GeMoP [P4/nmm] | HISS | calculated band gap: 0.00 eV
HfTaNbCu [F-43m], on the lattice of HfTaNbIr | HSE | calculated band gap: 0.00 eV
AlGaGe2Pt2 [P-4m2] | HSE | calculated band gap: 0.00 eV
TiNiGe [Pnma] | BLYP | calculated band gap: 0.00 eV
NbRh [P21/m] | r²SCAN | calculated band gap: 0.00 eV; vs observed: NbRh (L1_0, P4/mmm): band gap = 0 eV (a metal, no gap)
B4Ga2N3P3 [C222] | r²SCAN | calculated band gap: 0.61 eV
GeSc2Te4 [C2/m] | revPBE0 | calculated band gap: 1.24 eV
Hf2Se8TiZr [C2/m] | HSE | calculated band gap: 0.73 eV
AgAl4Cu [P4/mmm] | HSE | calculated band gap: 0.00 eV
Ag10InSn [C2/m], +1.5% biaxial strain in the (001) plane | r²SCAN | calculated band gap: 0.00 eV
Be2MgSe5Zn2 [R3m], same cell size and shape as MgBe2Zn2S5 | DD-r2SCANH | calculated band gap: 3.56 eV
F6HfNb [Fm-3m] | mTASK (remark: doubtful: a missing or small moment may come from starting with too little spin, or none) | calculated band gap: 0.00 eV
YScGa2N4 [P4mm], on the lattice of YScIn2N4 | LDA (VWN) | calculated band gap: 0.29 eV
S4Se6Ti2V3 [P3m1] | HSE | calculated band gap: 0.00 eV
LaPPt3 [P4mm] | r²SCAN | calculated band gap: 0.00 eV; vs observed: LaPPt3 (antiperovskite-based tetragonal, P4/nmm): band gap = 0 eV (a metal, no gap)
Zr3In [P63/mmc], on the lattice of Ti3In | HSE03 | calculated band gap: 0.00 eV
Cl4CuLi3 [I-42m] | SOGGA11-X | calculated band gap: 6.89 eV
AsMnOSc [P4/nmm], -0.5% biaxial strain parallel to (001) | HSE | calculated band gap: 0.00 eV
As4B3In4Sb3 [R3m] | HSE | calculated band gap: 0.00 eV
cubic FeSbV, -2.4% biaxial strain parallel to (001), zero out-of-plane strain | GGA-PBEsol | calculated band gap: 0.28 eV
CaCuLa2 [P4mm] | HISS | calculated band gap: 0.00 eV
Mn2W [C2/m] | HSE | calculated band gap: 0.00 eV
Ga2LiRbS4 [I-4], +1% biaxial strain parallel to (100) | DD-RSH-CAM | calculated band gap: 4.29 eV
AgCuMgZr [F-43m] | r2SCAN+SOC | calculated band gap: 0.00 eV